According to WC, CdInGaSiAs4 (I-4) has a formation energy of -0.2 eV per atom.

At the DFT (r2SCAN) level, gallium at the cadmium position (GaCd) in Cu2CdSiS2Se2 (C2) (1/4 substitution) shows a substitution energy of 1.1 eV.